reaction iPr-dad* → CH3CH(CH3)NCHCH* + CH3CH(CH3)N* on Ni/Si-terminated NiSi(010) (axes b < a < c), iPr-dad: 1,4-diisopropyl-1,4-diazabutadiene
functional: rev-vdW-DF2
N-C distance in the transition state (breaking bond): 2.09 Å
magnitude of the transition state's imaginary frequency (rigid slab): 355 cm-1
net Bader charge on the adsorbate in the transition state: -1.98 e
zero-point correction to the forward barrier: -0.08 eV